| formula | case | method | remark | ε(+2/+1) − E_VBM, a-InGaZnO4 [eV] |
|---|---|---|---|---|
| near-interface N_O with added F in a-SiO2/a-InGaZnO4 (model 2) | 3.5 Å into the a-InGaZnO4 from interface 1 | r²SCAN | one site in one model; a metastable level in HSE06; the glass itself may hold the carrier; includes a wider rearrangement of the stack; an unsure charge correction; the same calculation in HSE06 missed its lab check | 1.02 |